Hf4AuGeC2 in #187 (ε_biax = +3% in the (0001) plane, all other strains zero) was studied in r²SCAN+SOC, where its computed bandgap equals 0.00 eV. Within r²SCAN50, HgGaSbSe in #160 (same cell size and shape as HgGaSbTe) is found to have a computed bandgap of 1.97 eV.